[GGA-PBEsol] TaWSSe3 (Pm): electronic DOS in a window of about ±0.4 eV centered on the Fermi energy = 0.353 states/eV per atom
[r²SCAN] RuCoAl2 (I4/mmm), Ru-site Pt (Pt_Ru), 25% Pt (remark: doubtful): electronic DOS in a window of about ±0.4 eV centered on the Fermi energy = 0.260 states/eV per atom